LuCd2 (P6/mmm); r2SCAN meta-GGA; ΔHf -0.30 eV/atom
ZnBiBr (Cmcm); r²SCAN+D3(BJ)-ATM; ΔHf -0.50 eV/atom
AgAlSO5 (C2/c); r²SCAN+D3(BJ)-ATM (remark: doubtful: it includes the strain energy of another functional's geometry); ΔHf -1.75 eV/atom
Cd4BeSe2Te3 (Imm2); r²SCAN+rVV10; ΔHf -0.55 eV/atom
SrHfP2O8 (C2/m); r2SCAN meta-GGA; ΔHf -3.08 eV/atom
Ti3PtS3Se5 (P3m1); r2SCAN meta-GGA (remark: doubtful: it includes the strain energy of another functional's geometry); ΔHf -1.14 eV/atom
LaAuInGa2 (Imm2); BLYP; ΔHf -0.51 eV/atom
La2NiN2 (I4/mmm); DFT-LDA; ΔHf -1.34 eV/atom
Ta3P5 (Cmcm); HSE06 hybrid DFT; ΔHf -0.36 eV/atom
Ag3PSe4 (P-43m); DFT (PBEsol); ΔHf -0.02 eV/atom
BaSrMgIn (F-43m); PET-OMat-S (machine-learned potential); ΔHf -0.26 eV/atom
ScHfIrCu (F-43m); MACE-MPA-0 (machine-learned potential); ΔHf -0.65 eV/atom